Computed values

bare W(110) versus amorphous SiO2 with 4.1 OH per nm², initial uptake of (cyclopentadienyl)tris(dimethylamido)hafnium after the inhibitor acetic acid (100 Pa; a layer with a one-molecule gap in each cell wherever it stays), precursor at 10 Pa by transition-state theory on optB88-vdW//r2SCAN+rVV10 (no better than guessing on published processes) (remark: r2SCAN+rVV10 missed its lab check on sticking probabilities; first steps on ideal surfaces, not a film's selectivity; one patch of a glass that a learned potential made; the slab has a lower form; this approach missed its lab check on selectivity; uptake on SiO2 is rough; uptake on W(110) may be too low) -> log10 of the uptake rate on W(110) over that on SiO2 (150 °C) -29.2